Calculated properties

Within DFT (PBE), VSi6C7 in R3m is found to have a maximum atom-resolved spin moment of 0.760 μB.